Computed values

Compound & Case & Method & Remark & E$_{th}$ (thermochemical, 0 K) [eV] \\
\hline
the gas-phase ion-pair formation e⁻ + TaMe2 → TaMe⁺ + CH3⁻ + e⁻ & - & r2SCAN-D4//ωB97X-D3(BJ) & not checked against measurements & 9.94 \\
gas-phase ion-pair formation e⁻ + GeMeF → GeF⁺ + CH3⁻ + e⁻ & - & PBE0-D3(BJ)//ωB97X-D3(BJ) & not checked against measurements & 10.37 \\
gas-phase dissociative ionization e⁻ + Ga(C5Me5)Me → Ga(C5Me5) + CH3⁺ + 2 e⁻ & - & r2SCAN-D4//ωB97X-D3(BJ) & not checked against measurements & 10.51 \\
reaction SiCl$_{3}$(NH$_{2}$)(g) + e⁻ → SiCl$_{2}$(NH$_{2}$)⁺(g) + Cl⁻(g) + e⁻ & - & r2SCAN-D4//ωB97X-D3(BJ) & not checked against measurements & 8.15 \\
gas-phase dissociative ionization e⁻ + GaMeCl → GaCl + CH3⁺ + 2 e⁻ & - & B2GP-PLYP-D3(BJ)//ωB97X-D3(BJ) & not checked against measurements & 10.59 \\
the gas-phase dissociative electron attachment e⁻ + isoprene → CH2CHCCH2 + CH3⁻ & parent molecule: 2-methyl-1,3-butadiene & B2GP-PLYP-D3(BJ)//ωB97X-D3(BJ) & not checked against measurements & 3.86 \\
gas-phase dissociative ionization e⁻ + Ru(CO)3(py) → Ru(CO)3 + pyridine⁺ + 2 e⁻ & py: pyridine & r2SCAN-D4//ωB97X-D3(BJ) & not checked against measurements & 10.53 \\
the gas-phase dissociative ionization e⁻ + HtBu-amd → tBu-amd + H⁺ + 2 e⁻ & parent molecule: N,N'-di-tert-butylacetamidine & ωB97M-V//ωB97X-D3(BJ) & - & 17.63 \\